Computed values

[r²SCAN+rVV10] orthorhombic In1 Sm2 Te1 in Cmcm: formation energy per atom = -1.18 eV/atom
[r2SCAN] cubic Ca3 Rh4 Sn4 in I-43m, (1 0 0) surface plane: specific surface energy = 1.19 J/m^2
[HSE06] BiAsSe3 in Pnma: calculated band gap = 0.91 eV
[r2SCAN] CaSc4Au5 in P4/mmm, (001) surface: specific surface energy = 1.07 J/m^2
[r²SCAN+rVV10] cubic Hg1 O1 Sr3 in Pm-3m, (1 0 0) surface plane: specific surface energy = 0.57 J/m^2
[r²SCAN+rVV10] NaLiTe in P4/nmm: bulk elastic modulus = 26 GPa
[r2SCAN] stannite Cu2CdSnSe4 in I-42m, neutral Vac_Cu, Cu-rich growth conditions: formation enthalpy = 0.47 eV
[r2SCAN] orthorhombic ZnSnN2 in Pna21, neutral Zn vacancy, Zn-rich: formation enthalpy = 5.32 eV
[r2SCAN] monoclinic Co1 Sb1 Se1 in P2/m: cell volume per atom = 18.9 Å³ per atom
[r²SCANh] cubic B1 In26 N27 in F-43m: calculated band gap = 0.47 eV
[r²SCAN+U+rVV10] inverse spinel FeGa2O4 in Imma: theoretical density = 5.94 g/cm3, signed distance to the hull of all other phases (positive above) = 15 meV per atom
[r2SCAN] hexagonal Hf1 Pd6 Ta1 in P63/mmc: net magnetic moment μ = 0.00 μB per atom
[r2SCAN] FeSi-type RhGe: net magnetic moment μ = 0.00 μB per atom
[r2SCAN] CaSc8In23 in P4/mmm: theoretical density = 6.88 g/cm3, signed distance to the hull of all other phases (positive above) = 34 meV per atom, cohesive energy = 3.20 eV/atom, electronic density of states at the Fermi level N(E_F) = 0.45 per eV per atom
[a hydrogen-like model (on r²SCAN's band mass)] tetragonal Ag1 Ga1 Hg2 S4 in I-42m, H_i (remark: a hydrogen-like estimate): donor ionization energy = 0.01 eV, trap depth of the deepest defect level, relative to the nearest band edge = 0.01 eV
[r2SCAN] rhombohedral Bi1 Na1 Te2 in R-3m, (10-11) surface plane: specific surface energy = 0.34 J/m^2